Simulation summary

Formula & System & Theory & Remark & Result \\
\hline
InAs (F-43m) with Si replacing 1.56% of the As atoms (2.8×10²⁰ cm⁻³) & neutral dopants in a periodic supercell, lattice constants fixed at the undoped r2SCAN+rVV10 values, without SOC & r2SCAN & the same calculation in HSE06 missed its lab check & calculated hole-induced band gap change in the pristine host (jellium model, equal carrier density) 0.005 eV; upward shift of the absorption onset energy (pristine host, same hole density, uniform neutralising background) 0.252 eV; m*_opt (undoped host + jellium, same hole concentration) 0.470 m0; unscreened plasma energy E_p of the host crystal with the same hole density compensated by jellium instead of dopant ions 0.903 eV \\
Sn-doped InGaZnO₄ (R3m, 6.25% of Ga sites, 7.7×10²⁰ cm⁻³) & host crystal with unmixed Ga and Zn layers at its undoped r2SCAN lattice constants, regularly spaced neutral dopants, without spin-orbit effects & TASK on r²SCAN geometries & the same calculation in HSE06 missed its lab check & calculated carrier-induced bandgap shift at matched electron density (undoped host, uniform neutralising background) -0.023 eV; increase in the absorption threshold energy on adding the same number of electrons to the undoped host in jellium 0.906 eV; optical mass m_opt with the donors replaced by host atoms and jellium at the same free-electron count 0.399 m0; bare free-carrier plasmon energy of the impurity-free host with the same number of added electrons in jellium 1.63 eV \\
4H-SiC (P63mc) doped with 3.8×10²⁰ cm⁻³ Sb (0.781% of the Si sublattice) & uncharged dopants in a regular array, each on a hexagonal site next to 4 carbon atoms, r2SCAN lattice as before doping, 3m symmetry at the dopant, SOC ignored & LAK on r²SCAN geometries & the same calculation in HSE06 missed its lab check; another form is close in energy, and other methods may prefer it & calculated carrier-induced bandgap shift at matched electron density (undoped host, uniform neutralising background) -0.009 eV; optical mass m_opt with the donors replaced by host atoms and jellium at the same free-electron count 0.421 m0; bare free-carrier plasmon energy of the impurity-free host with the same number of added electrons in jellium 1.11 eV \\
SiGe (F-43m) with Tl on 3.12% of the Si sites (7.3×10²⁰ cm⁻³) & ordered alloy, periodic array of neutral dopants, at the undoped r2SCAN lattice, no spin-orbit coupling & HSE06 on r²SCAN geometries & this method missed its lab check & calculated hole-induced band gap change in the pristine host (jellium model, equal carrier density) -0.006 eV; m*_opt (undoped host + jellium, same hole concentration) 0.321 m0; unscreened plasma energy E_p of the host crystal with the same hole density compensated by jellium instead of dopant ions 1.77 eV \\
4H-SiC (P63mc) with Sb on 2.08% of the C sites (1.0×10²¹ cm⁻³) & periodic array of neutral dopants, site beside 4 Si (hexagonal), at the undoped r2SCAN lattice, site symmetry 3m, no spin-orbit coupling & LAK on r²SCAN geometries & the same calculation in HSE06 missed its lab check; another form is close in energy, and other methods may prefer it & calculated carrier-induced bandgap shift at matched electron density (undoped host, uniform neutralising background) -0.025 eV; optical mass m_opt with the donors replaced by host atoms and jellium at the same free-electron count 0.441 m0; bare free-carrier plasmon energy of the impurity-free host with the same number of added electrons in jellium 1.77 eV \\
InAs (F-43m) with Be replacing 3.12% of the In atoms (5.6×10²⁰ cm⁻³) & neutral dopants in a periodic supercell, lattice constants fixed at the undoped r2SCAN+rVV10 values, without SOC & TASK on r²SCAN geometries & the same calculation in HSE06 missed its lab check & calculated hole-induced band gap change in the pristine host (jellium model, equal carrier density) 0.012 eV; upward shift of the absorption onset energy (pristine host, same hole density, uniform neutralising background) 0.376 eV; m*_opt (undoped host + jellium, same hole concentration) 0.462 m0; unscreened plasma energy E_p of the host crystal with the same hole density compensated by jellium instead of dopant ions 1.29 eV \\
hexagonal ZnO (P63mc) with Hf substituting for 2.78% of the Zn atoms (1.2×10²¹ cm⁻³) & neutral dopants on a regular lattice, r2SCAN cell of the dopant-free crystal, SOC off & TASK on r²SCAN geometries & the same calculation in HSE06 missed its lab check & calculated carrier-induced bandgap shift at matched electron density (undoped host, uniform neutralising background) -0.130 eV; increase in the absorption threshold energy on adding the same number of electrons to the undoped host in jellium 1.732 eV; optical mass m_opt with the donors replaced by host atoms and jellium at the same free-electron count 0.540 m0; bare free-carrier plasmon energy of the impurity-free host with the same number of added electrons in jellium 2.45 eV \\
substitutional Ge_(1−x)Bi_x (Fd-3m, x = 3.12%, [Bi] = 1.4×10²¹ cm⁻³) & neutral dopants arranged periodically, fixed undoped r2SCAN cell, without spin-orbit interaction, E_c evaluated at L & r2SCAN & the same calculation in HSE06 missed its lab check; the band edge that is followed isn't the host's outermost in this method & calculated carrier-induced bandgap shift at matched electron density (undoped host, uniform neutralising background) -0.012 eV \\
SiGe (F-43m) with a substitutional gallium concentration of 1.5×10²¹ cm⁻³ (6.25% of the silicon sublattice) & neutral dopants arranged periodically in an ordered alloy, fixed undoped r2SCAN cell, without spin-orbit interaction & r2SCAN & the same calculation in HSE06 missed its lab check & calculated hole-induced band gap change in the pristine host (jellium model, equal carrier density) 0.032 eV; m*_opt (undoped host + jellium, same hole concentration) 0.349 m0; unscreened plasma energy E_p of the host crystal with the same hole density compensated by jellium instead of dopant ions 2.41 eV \\
3C-SiC (F-43m) with Sb on 3.12% of the C sites (1.5×10²¹ cm⁻³) & periodic array of neutral dopants, at the undoped r2SCAN lattice, no spin-orbit coupling & r2SCAN & the same calculation in HSE06 missed its lab check & calculated carrier-induced bandgap shift at matched electron density (undoped host, uniform neutralising background) -0.013 eV; optical mass m_opt with the donors replaced by host atoms and jellium at the same free-electron count 0.371 m0; bare free-carrier plasmon energy of the impurity-free host with the same number of added electrons in jellium 2.37 eV \\
SnO₂ (P42/mnm) doped on the Sn site at an atomic ratio Ta/(Ta+Sn) of 4.17% (1.1×10²¹ cm⁻³) & neutral dopants on a regular lattice, r2SCAN cell of the dopant-free crystal, SOC off & r2SCAN & the same calculation in HSE06 missed its lab check & calculated carrier-induced bandgap shift at matched electron density (undoped host, uniform neutralising background) -0.007 eV; increase in the absorption threshold energy on adding the same number of electrons to the undoped host in jellium 1.483 eV; optical mass m_opt with the donors replaced by host atoms and jellium at the same free-electron count 0.405 m0; bare free-carrier plasmon energy of the impurity-free host with the same number of added electrons in jellium 1.98 eV \\
3C polytype of SiC (F-43m) with tellurium substituting for 6.25% of the carbon at a dopant density of 3.0×10²¹ cm⁻³ & neutral dopants on a regular lattice, r2SCAN cell of the dopant-free crystal, SOC off & LAK on r²SCAN geometries & the same calculation in HSE06 missed its lab check & calculated carrier-induced bandgap shift at matched electron density (undoped host, uniform neutralising background) -0.204 eV; optical mass m_opt with the donors replaced by host atoms and jellium at the same free-electron count 0.457 m0; bare free-carrier plasmon energy of the impurity-free host with the same number of added electrons in jellium 4.27 eV \\